Computed values

formula; space group; case; functional; remark; result
titanium trialuminide; No. 139; free-standing (112) nanofilm (thickness 1.83 nm), TiAl3-type structure, 8-atomic-layer film; RPBE on rescaled r²SCAN geometries; functionals differ widely on its moments; density of states at the Fermi level 0.530 states/(eV atom)
amorphous Co50Ta50; -; melt-quenched, begun with parallel moments; DFT (PBEsol); a learned potential made the glass; density of states at the Fermi level 0.98 states/(eV atom)
NiSi2; Fm-3m; free-standing 1.24 nm thick (111) film, 12 atomic layers, both faces Si-terminated and cut 0.78 Å above the next Ni layer, with 8 N atoms/nm² adsorbed in an ordered layer on the top face; RPBE on rescaled r²SCAN geometries; -; density of states at the Fermi level (per atom of the conductor) 0.243 states/(eV atom)
Cu; Fm-3m; randomly placed Hf atoms on Cu sites, 12.0 per 100 lattice sites; r²SCAN on PBEsol geometries; -; density of states at the Fermi level 0.38 states/(eV atom)